Simulation summary

Task: estimate the HSE06 on r2SCAN geometries result for an O atom (bonded to 2 Ga and 1 Zn; 2.95 Å from the defect) at an O vacancy (charge +2; the missing O was bonded to 3 Ga; nearest metals Ga at 1.9 Å, Ga at 2.8 Å, Ga at 2.9 Å, Ga at 3.1 Å and Ga at 3.6 Å) in amorphous Ga-Zn mixed oxide with a molar Ga-to-Zn ratio of 5:1 (remark: such values missed their lab check; a learned potential made the glass; includes a lasting rearrangement of the glass).
Answer: nuclear quadrupole coupling constant C_Q of ¹⁷O 4.52 MHz

Task: estimate the r2SCAN with semicore states result for an O atom (bonded to 1 In and 2 Ga at 1.83 to 2.13 Å) in amorphous In-Ga mixed oxide with a molar In-to-Ga ratio of 1:5 (defect-free, quenched sample 7) (remark: such values missed their lab check; a learned potential made the glass; the sign means little, as η is near 1).
Answer: nuclear quadrupole coupling constant C_Q of ¹⁷O -4.00 MHz

Q: What does r2SCAN with semicore states give for an O atom (bonded to 1 Ga and 3 Zn at 1.86 to 2.11 Å) in amorphous Ga-Zn mixed oxide with a molar Ga-to-Zn ratio of 2:1 (defect-free, quenched sample 5) (remark: such values missed their lab check; a learned potential made the glass)?
A: The nuclear quadrupole coupling constant C_Q of ¹⁷O is -2.23 MHz.

Q: What does LAK on r2SCAN geometries give for an O atom (bonded to 3 In and 1 Zn at 1.97 to 2.29 Å) in amorphous In-Zn oxide (In:Zn = 5:1) (defect-free, quenched sample 5) (remark: such values missed their lab check; a learned potential made the glass)?
A: The nuclear quadrupole coupling constant C_Q of ¹⁷O is -0.73 MHz.

Q: What does LAK on r2SCAN geometries give for an O atom (bonded to 2 In and 1 Ga; 2.91 Å from the defect) at interstitial H (charge +1; as a hydroxyl; nearest metals Ga at 2.5 Å, In at 2.6 Å, Ga at 2.6 Å, In at 2.7 Å and In at 2.9 Å) in amorphous In-Ga mixed oxide with a molar In-to-Ga ratio of 1:2 (remark: such values missed their lab check; a learned potential made the glass)?
A: The nuclear quadrupole coupling constant C_Q of ¹⁷O is 4.18 MHz.

Q: What does LAK on r2SCAN geometries give for an O atom (bonded to 2 Ga and 1 Zn; 3.44 Å from the defect) at interstitial H (charge +1; as a hydroxyl; nearest metals Zn at 2.4 Å, Zn at 2.4 Å, Zn at 2.4 Å, Zn at 2.7 Å and Ga at 2.7 Å) in amorphous Ga-Zn mixed oxide with a molar Ga-to-Zn ratio of 1:1 (remark: such values missed their lab check; a learned potential made the glass)?
A: The nuclear quadrupole coupling constant C_Q of ¹⁷O is 5.23 MHz.

Q: What does LAK on r2SCAN geometries give for an O atom (bonded to 1 In, 1 Ga and 2 Zn at 1.87 to 2.11 Å) in amorphous indium gallium zinc oxide with an atomic ratio of In:Ga:Zn = 2:3:1 (defect-free, quenched sample 6) (remark: such values missed their lab check; a learned potential made the glass)?
A: The nuclear quadrupole coupling constant C_Q of ¹⁷O is -2.55 MHz.

Q: What does r2SCAN give for an O atom (bonded to 1 In, 1 Ga and 2 Zn; 2.97 Å from the defect) at an O vacancy with one H 3.4 Å away (charge -1; as H on metal; the missing O was bonded to 3 In and 1 Ga; the metals nearest to the vacant site are Ga at 1.5 Å, Zn at 1.9 Å, Ga at 2.2 Å, Zn at 3.2 Å and Ga at 3.3 Å) in amorphous InGaZnO$_4$ (remark: such values missed their lab check; a learned potential made the glass; metals trap two of the electrons, and in HSE06 such forms are almost never as stable as charge +1)?
A: The nuclear quadrupole coupling constant C_Q of ¹⁷O is -2.54 MHz and the EFG asymmetry parameter η is 0.85.

Q: What does LAK on r2SCAN geometries give for an O atom (bonded to 1 In and 3 Zn; 3.06 Å from the defect) at an O vacancy holding two H (charge +2; as one H on metal and a hydroxyl; the missing O was bonded to 1 In and 2 Zn; nearest metals Zn at 1.7 Å, In at 2.1 Å, Zn at 2.5 Å, In at 3.4 Å and In at 3.5 Å) in amorphous In-Zn oxide (In:Zn = 2:1) (remark: such values missed their lab check; a learned potential made the glass)?
A: The nuclear quadrupole coupling constant C_Q of ¹⁷O is -1.43 MHz.

Task: estimate the r2SCAN with semicore states result for an O atom (bonded to 3 In and 1 Ga at 2.00 to 2.19 Å) in amorphous In-Ga mixed oxide with a molar In-to-Ga ratio of 1:1 (defect-free, quenched sample 5) (remark: such values missed their lab check; a learned potential made the glass).
Answer: nuclear quadrupole coupling constant C_Q of ¹⁷O 2.20 MHz

Q: What does HSE06 on r2SCAN geometries give for an O atom (neighbours Ga at 1.97 Å (which has 4 O), In at 2.17 Å (5 O), In at 2.22 Å (6 O), In at 2.24 Å (5 O); 2.65 Å from the defect) at an O vacancy (charge 0; the missing O was bonded to 4 In; nearest metals In at 1.8 Å, In at 1.9 Å, In at 2.4 Å, In at 2.5 Å and Ga at 3.5 Å) in amorphous In-Ga mixed oxide with a molar In-to-Ga ratio of 2:1 (remark: such values missed their lab check; a learned potential made the glass)?
A: The nuclear quadrupole coupling constant C_Q of ¹⁷O is 1.68 MHz and the EFG asymmetry parameter η is 0.44.

Task: estimate the LAK on r2SCAN geometries result for an O atom (bonded to 1 In and 3 Zn; 3.40 Å from the defect) at an O vacancy (charge 0; the missing O was bonded to 2 In and 2 Zn; nearest metals In at 1.5 Å, Zn at 1.9 Å, Zn at 2.4 Å, In at 2.5 Å and Zn at 2.9 Å) in amorphous In-Zn mixed oxide with a molar In-to-Zn ratio of 1:2 (remark: such values missed their lab check; a learned potential made the glass; includes a lasting rearrangement of the glass; the sign means little, as η is near 1).
Answer: nuclear quadrupole coupling constant C_Q of ¹⁷O -2.51 MHz

Q: What does LAK on r2SCAN geometries give for an O atom (bonded to 2 Ga; 2.87 Å from the defect) at an O vacancy holding one H (charge -1; as H on metal; the missing O was bonded to 2 In, 1 Ga and 1 Zn; nearest metals Ga at 2.1 Å, In at 2.1 Å, Zn at 2.5 Å, In at 2.5 Å and In at 3.6 Å) in amorphous In-Ga-Zn oxide (In:Ga:Zn = 3:2:1) (remark: such values missed their lab check; a learned potential made the glass; metals trap two of the electrons, and in HSE06 such forms are almost never as stable as charge +1; includes a lasting rearrangement of the glass)?
A: The nuclear quadrupole coupling constant C_Q of ¹⁷O is 4.41 MHz.

Q: What does LAK on r2SCAN geometries give for an O atom (bonded to 1 In and 2 Ga; 3.90 Å from the defect) at interstitial H (charge -1; as H on metal; nearest metals Zn at 1.6 Å, Ga at 1.8 Å, Ga at 2.4 Å, Ga at 2.8 Å and Ga at 2.9 Å) in amorphous indium gallium zinc oxide with an atomic ratio of In:Ga:Zn = 1:4:1 (remark: such values missed their lab check; a learned potential made the glass; usually not the lowest form at this charge; includes a lasting rearrangement of the glass)?
A: The nuclear quadrupole coupling constant C_Q of ¹⁷O is 4.25 MHz.